DFT results

LaLu₃O₂₄W₆ [No. 1] / r2SCAN meta-GGA / mean separation ⟨d⟩ between lutetium and its 8 closest neighbors: 2.340 Å